Calculated properties

| formula | space group | system | method | remark | result |
|---|---|---|---|---|---|
| PbGe | F-43m | - | DFT-LDA | - | near-Fermi-level density of states (DOS, window half-width ≈ 0.4 eV) 0.172 states/eV per atom; largest normal-mode wavenumber at the simulation cell's Brillouin-zone center 188.0 1/cm |
| NbZrBa2O6 | No. 123 | Li_i (q = 0) center, 30-atom cell | DFT (PBE) | - | near-Fermi-level density of states (DOS, window half-width ≈ 0.4 eV) 0.231 states/eV per atom |
| HfNCl | - | Zr_Hf center in a sheet, 1 in 8 | HSE06 hybrid DFT | - | ionization potential (IP) 7.43 eV |
| rock salt ZrP | - | Vac_Zr (q = 0) center, 32-atom cell, P-rich | SCAN | doubtful: it includes the strain energy of another functional's geometry | defect formation energy 0.06 eV |
| Ti2SiGe | No. 12 | - | DFT (PBEsol) | - | min. internuclear distance 2.572 Å |
| PdTiSi2 | No. 26 | - | DFT (PBEsol) | - | near-Fermi-level density of states (DOS, window half-width ≈ 0.2 eV) 0.430 states/eV per atom |
| Cu3In2AlO6 | P-3m1 | - | LDA+U | - | theoretical largest Eg near the Fermi energy 0.727 eV; theoretical E_LUMO − E_HOMO 0.727 eV |
| TiSn2S4Se2 | Cm | sheet, 1 layer | r²SCAN+rVV10 | - | formation energy per atom -0.74 eV per atom |
| Al4TeSeS2 | - | 2D form | DFT (PBEsol) | doubtful | conduction band minimum below the vacuum level 4.10 eV |
| SiGe(1 0 0) surface | No. 62 | 16.3 Å film, hydrogen-capped | r2SCAN meta-GGA | - | conduction band minimum below the vacuum level 3.75 eV |
| CuCo | - | thin (11-20)-oriented layer, about 7 Å thick, with Al for the outermost Co | DFT (PBE) | - | theoretical bandgap energy 0.00 eV |
| InSc2YN4 | No. 119 | - | DFT (PBEsol) | - | wavenumber of the lowest-lying optical phonon at the Brillouin zone centre (negative if imaginary) 139.8 1/cm |